DFT results

Q: What does r2SCAN meta-GGA give for SrLaNi2Sn4 in Amm2?
A: The imaginary dielectric function ε2 (interband only) at 3 eV is 14 and the imaginary dielectric function ε2 (interband only) at 5 eV is 8.2.

Q: What does r2SCAN+SOC give for Y2ScN3 in Immm?
A: The SOC-induced valence-band spin splitting is 0.00 meV, the valence-band spin-splitting coefficient α is 0.00 eV Å, the magnitude of the conduction-band spin splitting is 0.00 meV and the spin-splitting parameter α of the conduction band is 0.00 eV Å.